Calculated properties

TiMn2Se6 (P-3m1) (on the lattice of TiMn2S6) was studied in rev-vdW-DF2, where its net magnetization equals 0.5 μB per atom.

Ti$_{2}$Cu$_{3}$ intermetallic (I4/mmm) (ε$_{biax}$ = +1% in the (001) plane) was studied in vdW-DF-cx (remark: doubtful: the smearing may have much effect on the result), where its net magnetization equals 0.0 μB per atom.

Within HSE06, MnCd$_{2}$PN$_{4}$ (Amm2) (in the Zn$_{2}$MnPN$_{4}$ lattice) is found to have a net magnetization of 0.0 μB per atom.

Y2CoAgO6 (R-3) (on the lattice of Y2CoCuO6) was studied in BEEF-vdW, where its net magnetization equals 0.2 μB per atom.

Within r²SCAN, cobalt iron bismuth oxide (CoFeBi$_{2}$O$_{8}$) (Cmmm) (remark: doubtful: the run may have ended in a false, metastable or unconverged electronic or spin state) is found to have a net magnetization of 0.4 μB per atom.

Within GGA-PBEsol, copper pyroarsenate (Cu$_{2}$As$_{2}$O$_{7}$) (C2/m) (uniaxially strained by +1.6% along [001], zero transverse strain) is found to have a net magnetization of 0.2 μB per atom.

Within HSE06, La2NiPtO6 (C2/m) (spins parallel) is found to have a net magnetization of 0.2 μB per atom.

Within r²SCAN, MnAu$_{2}$Ag$_{6}$ intermetallic (P-1) is found to have a net magnetization of 0.5 μB per atom.

Within GGA-PBEsol, MnFe$_{3}$PtNi$_{3}$ intermetallic (Imm2) (ε$_{biax}$ = -1% in the (001) plane) is found to have a net magnetization of 1.5 μB per atom.

lanthanum manganite (LaMnO$_{3}$) (P4/mbm) was studied in GGA-PBEsol, where its net magnetization equals 0.7 μB per atom.

Within LDA, Hf$_{2}$VSeS$_{5}$ (Cm) (at 1 gigapascals) is found to have a net magnetization of 0.1 μB per atom.

Within HSE06, scandium nickel vanadium oxide (Sc$_{2}$NiVO$_{6}$) (R3) is found to have a net magnetization of 0.3 μB per atom.

Within r²SCAN, Fe$_{3}$Ni$_{5}$ intermetallic (P4/mmm) (at 6 gigapascals) is found to have a net magnetization of 1.5 μB per atom.

Within HSE06, iron cobalt nickel germanide (Fe$_{2}$CoNiGe$_{8}$) (Immm) is found to have a net magnetization of 0.1 μB per atom.

Within rVV10, MnIrCoAl intermetallic (P4/nmm) (uniaxially strained by +2.4% along [001], zero transverse strain) is found to have a net magnetization of 1.1 μB per atom.

Within GGA-PBEsol, nickel vanadium oxide (NiVO$_{4}$) (P2/c) (-2.25% strain applied along the [010] axis) is found to have a net magnetization of 0.2 μB per atom.